DFT results

When LiUO2(BO3) in P21/c (at 600 K) is calculated with DFT (r2SCAN), the lattice thermal conductivity within one 100 nm grain (a) is 0.96 W/(m K), the lattice thermal conductivity within one 100 nm grain (b) is 1.4 W/(m K) and the lattice thermal conductivity within one 100 nm grain (c) is 2.1 W/(m K).

When FeNi3BaO8 in C2/m (evaluated at temperature T = 300 K) is calculated with r²SCAN+U, the lattice thermal conductivity within one 100 nm grain (a) is 11 W/(m K), the lattice thermal conductivity within one 100 nm grain (b) is 14 W/(m K) and the lattice thermal conductivity within one 100 nm grain (c) is 4.6 W/(m K).

When post-perovskite calcium stannate (evaluated at temperature T = 600 K) is calculated with DFT (r2SCAN), the lattice thermal conductivity within one 100 nm grain (a) is 7.3 W/(m K), the lattice thermal conductivity within one 100 nm grain (b) is 2.8 W/(m K) and the lattice thermal conductivity within one 100 nm grain (c) is 4.9 W/(m K).

When WSc2O6 in P4_2/mnm (evaluated at temperature T = 600 K) is calculated with DFT (r2SCAN), the lattice thermal conductivity within one 100 nm grain (a) is 4.0 W/(m K), the lattice thermal conductivity within one 100 nm grain (b) is 4.0 W/(m K) and the lattice thermal conductivity within one 100 nm grain (c) is 3.5 W/(m K).

We ran DFT (r2SCAN) on Sc11Ge10 in I4/mmm (evaluated at temperature T = 600 K) (remark: metallic, and in good metals electrons carry most of the heat; the lattice part leaves out scattering by electrons, so may be too high) and found that its lattice thermal conductivity within one 100 nm grain (a) is 1.2 W/(m K), its lattice thermal conductivity within one 100 nm grain (b) is 1.2 W/(m K) and its lattice thermal conductivity within one 100 nm grain (c) is 0.85 W/(m K).

When SrZrSi2O7 in P21/c (at 600 K) is calculated with DFT (r2SCAN), the lattice thermal conductivity within one 100 nm grain (a) is 1.9 W/(m K), the lattice thermal conductivity within one 100 nm grain (b) is 1.4 W/(m K) and the lattice thermal conductivity within one 100 nm grain (c) is 1.8 W/(m K).

We ran r²SCAN+U on MnTiO3 in R3c (at 600 K) and found that its lattice thermal conductivity within one 100 nm grain (a) is 3.3 W/(m K), its lattice thermal conductivity within one 100 nm grain (b) is 3.3 W/(m K) and its lattice thermal conductivity within one 100 nm grain (c) is 3.1 W/(m K).

When LaAsO3 in P21/m (at 300 K) is calculated with DFT (r2SCAN), the lattice thermal conductivity within one 100 nm grain (a) is 2.2 W/(m K), the lattice thermal conductivity within one 100 nm grain (b) is 1.9 W/(m K) and the lattice thermal conductivity within one 100 nm grain (c) is 1.6 W/(m K).

When LaAs2P in Pm (evaluated at temperature T = 600 K) is calculated with DFT (r2SCAN) (remark: metallic, and in good metals electrons carry most of the heat; the lattice part leaves out scattering by electrons, so may be too high), the lattice thermal conductivity within one 100 nm grain (a) is 1.7 W/(m K), the lattice thermal conductivity within one 100 nm grain (b) is 2.9 W/(m K) and the lattice thermal conductivity within one 100 nm grain (c) is 1.8 W/(m K).

We ran r²SCAN+rVV10 on CdAlSbSe in R3m (at 600 K) and found that its lattice thermal conductivity within one 100 nm grain (a) is 2.6 W/(m K), its lattice thermal conductivity within one 100 nm grain (b) is 2.6 W/(m K) and its lattice thermal conductivity within one 100 nm grain (c) is 1.9 W/(m K).

We ran r²SCAN+U on MnMg2O4 in Cmmm (evaluated at temperature T = 300 K) and found that its lattice thermal conductivity within one 100 nm grain (a) is 9.6 W/(m K), its lattice thermal conductivity within one 100 nm grain (b) is 8.2 W/(m K) and its lattice thermal conductivity within one 100 nm grain (c) is 27 W/(m K).

We ran r²SCAN+rVV10 on Ti2CrS6 in C2/m (evaluated at temperature T = 300 K) (remark: metallic, and in good metals electrons carry most of the heat; the lattice part leaves out scattering by electrons, so may be too high) and found that its lattice thermal conductivity within one 100 nm grain (a) is 3.8 W/(m K), its lattice thermal conductivity within one 100 nm grain (b) is 9.5 W/(m K) and its lattice thermal conductivity within one 100 nm grain (c) is 3.1 W/(m K).

We ran r²SCAN+rVV10 on GaInAg2Te4 in I-42m (evaluated at temperature T = 300 K) and found that its lattice thermal conductivity within one 100 nm grain (a) is 1.2 W/(m K), its lattice thermal conductivity within one 100 nm grain (b) is 1.2 W/(m K) and its lattice thermal conductivity within one 100 nm grain (c) is 0.74 W/(m K).

We ran DFT (r2SCAN) on HoNaP2O7 in P2_1/c (evaluated at temperature T = 300 K) and found that its lattice thermal conductivity within one 100 nm grain (a) is 0.97 W/(m K), its lattice thermal conductivity within one 100 nm grain (b) is 1.1 W/(m K) and its lattice thermal conductivity within one 100 nm grain (c) is 1.2 W/(m K).

When AlCuF6 in R-3 (evaluated at temperature T = 600 K) is calculated with DFT (r2SCAN), the lattice thermal conductivity within one 100 nm grain (a) is 5.4 W/(m K), the lattice thermal conductivity within one 100 nm grain (b) is 5.4 W/(m K) and the lattice thermal conductivity within one 100 nm grain (c) is 7.4 W/(m K).

We ran DFT (r2SCAN) on CuLaSeS in P2_1/c (evaluated at temperature T = 300 K) and found that its lattice thermal conductivity within one 100 nm grain (a) is 0.85 W/(m K), its lattice thermal conductivity within one 100 nm grain (b) is 1.3 W/(m K) and its lattice thermal conductivity within one 100 nm grain (c) is 1.1 W/(m K).

When K2Al(SO4)F3 in Pbcn (at 300 K) is calculated with DFT (r2SCAN), the lattice thermal conductivity within one 100 nm grain (a) is 0.65 W/(m K), the lattice thermal conductivity within one 100 nm grain (b) is 0.67 W/(m K) and the lattice thermal conductivity within one 100 nm grain (c) is 1.9 W/(m K).

We ran DFT (r2SCAN) on Sn2HfBa3O9 in P-3m1 (evaluated at temperature T = 600 K) and found that its lattice thermal conductivity within one 100 nm grain (a) is 3.0 W/(m K), its lattice thermal conductivity within one 100 nm grain (b) is 3.0 W/(m K) and its lattice thermal conductivity within one 100 nm grain (c) is 2.9 W/(m K).

When ZnNiFe4O8 in R3m (at 300 K) is calculated with r²SCAN+U, the lattice thermal conductivity within one 100 nm grain (a) is 4.3 W/(m K), the lattice thermal conductivity within one 100 nm grain (b) is 4.3 W/(m K) and the lattice thermal conductivity within one 100 nm grain (c) is 3.3 W/(m K).

When Ba2CaCuGa2F14 in C2/c (at 300 K) is calculated with DFT (r2SCAN), the lattice thermal conductivity within one 100 nm grain (a) is 0.94 W/(m K), the lattice thermal conductivity within one 100 nm grain (b) is 1.3 W/(m K) and the lattice thermal conductivity within one 100 nm grain (c) is 1.1 W/(m K).

When GdPS4 in I41/acd (at 300 K) is calculated with DFT (r2SCAN), the lattice thermal conductivity within one 100 nm grain (a) is 1.1 W/(m K), the lattice thermal conductivity within one 100 nm grain (b) is 1.1 W/(m K) and the lattice thermal conductivity within one 100 nm grain (c) is 1.2 W/(m K).

When CaSr2Se3 in Immm (evaluated at temperature T = 600 K) is calculated with r²SCAN+rVV10, the lattice thermal conductivity within one 100 nm grain (a) is 3.2 W/(m K), the lattice thermal conductivity within one 100 nm grain (b) is 3.3 W/(m K) and the lattice thermal conductivity within one 100 nm grain (c) is 2.8 W/(m K).

We ran DFT (r2SCAN) on α-gallium fluoride (evaluated at temperature T = 600 K) and found that its lattice thermal conductivity within one 100 nm grain (a) is 4.2 W/(m K), its lattice thermal conductivity within one 100 nm grain (b) is 4.2 W/(m K) and its lattice thermal conductivity within one 100 nm grain (c) is 5.7 W/(m K).

We ran DFT (r2SCAN) on GaLaTeO6 in P-31c (evaluated at temperature T = 600 K) and found that its lattice thermal conductivity within one 100 nm grain (a) is 3.2 W/(m K), its lattice thermal conductivity within one 100 nm grain (b) is 3.2 W/(m K) and its lattice thermal conductivity within one 100 nm grain (c) is 2.5 W/(m K).